Computed values

Compound, Symmetry, Theory, Shear modulus μ [GPa], Elastic modulus [GPa], Poisson's coefficient ν, Theoretical density [g cm⁻³], Bulk modulus [GPa], Elastic anisotropy (universal index)
CoIrV2, #123, DFT-r2SCAN, 88.6, 237, 0.34, 11.5, 239, 1.2
Ba2Se4Ti, #139, r²SCAN+rVV10, 26.3, 68.0, 0.29, 5.29, 54.6, 0.31
AuInP2, #12, DFT-r2SCAN, 37.2, 93.8, 0.26, 7.54, 59.2, 2.0
Ca3Fe6O16Sn2, #6, r²SCAN+U, 77.3, 199, 0.29, 5.10, 154, 0.26
Br2Cu3O4Sr2, #139, DFT-r2SCAN, 30.4, 78.5, 0.29, 4.86, 44.8, 3.1
Fe2In2O7, #227, r²SCAN+U, 53.0, 146, 0.38, 6.33, 198, 1.8
CrInO6Ta, #102, r²SCAN+U, 77.0, 207, 0.34, 7.25, 216, 2.1
Cr2VO5, I41/amd, r²SCAN+U, 74.8, 197, 0.32, 4.11, 176, 0.26
AuInLa2, #225, DFT-r2SCAN, 13.9, 38.6, 0.39, 8.35, 57.2, 0.23
C4NTi5, #71, DFT-r2SCAN, 210, 500, 0.19, 5.01, 271, 0.00
Si2YZr, #38, DFT-r2SCAN, 77.7, 191, 0.23, 5.02, 116, 0.57
Ni2CrO2(BO3), Pbam, r²SCAN+U, 93.2, 242, 0.30, 5.17, 197, 0.63